Calculated properties

HSE06 hybrid DFT gives the (100) face of Ba₂Au₂Sn (space group Immm, No. 71) (thickness t = 7.1 Å) (remark: doubtful) a density of states within about 0.2 eV of the Fermi energy of 0.400 states/eV per atom.
DFT (PBEsol) gives the (010) face of Hf₂Se₃ (space group P2₁/m, No. 11) (thickness t = 5.5 Å) a density of states within about 0.2 eV of the Fermi energy of 0.536 states/eV per atom.
r2SCAN meta-GGA gives the (001) face of Ti₅Se₄ (space group I4/m, No. 87) (thickness t = 5.1 Å) a density of states within about 0.2 eV of the Fermi energy of 0.843 states/eV per atom.
DFT (PBEsol) gives a (110)-oriented film of LaSc₂Al₃ (~12 Å thick, indexed on the ordered crystal's axes, outermost Al replaced by Ga) a density of states within about 0.2 eV of the Fermi energy of 0.641 states/eV per atom.
MS-B86bl predicts that Ti₂NbSn (space group Cmcm, No. 63) has a density of states within about 0.2 eV of the Fermi energy of 0.889 states/eV per atom.
TM gives the (0001) face of CrCo₃ (space group P6₃/mmc, No. 194) (thickness t = 7.8 Å) (remark: doubtful) a density of states within about 0.2 eV of the Fermi energy of 0.899 states/eV per atom, a near-EF spin polarization of -85.03 % and a largest local spin magnetic moment μ_spin of 2.478 Bohr magnetons.
r2SCAN meta-GGA predicts that a (001) film of Cu2Al (about 11 Å thick) has a density of states within about 0.2 eV of the Fermi energy of 0.259 states/eV per atom.
r2SCAN+SOC predicts that MgZrPdZn (space group F-43m, No. 216) has a density of states within about 0.2 eV of the Fermi energy of 0.479 states/eV per atom and an average vF of 4.195 10⁵ m/s.
HSE06 hybrid DFT gives Mo2IrNiGe2 (space group P-4m2) a density of states within about 0.2 eV of the Fermi energy of 0.587 states/eV per atom.
SOGGA predicts that the (100) face of MnFe₂Ni₃ (space group C2/m, No. 12) (thickness t = 7.4 Å) has a density of states within about 0.2 eV of the Fermi energy of 1.153 states/eV per atom, a near-EF spin polarization of -62.15 % and a largest local spin magnetic moment μ_spin of 3.218 Bohr magnetons.
HSE06 hybrid DFT predicts that LaSnO (space group P4/nmm, No. 129) has a density of states within about 0.2 eV of the Fermi energy of 0.196 states/eV per atom.
r2SCAN meta-GGA gives the (100) face of AgCu₂Al₄ (space group I4mm, No. 107) (thickness t = 4.1 Å) (remark: doubtful: the cell's symmetry or starting geometry may have kept it from a lower structure) a density of states within about 0.2 eV of the Fermi energy of 0.332 states/eV per atom.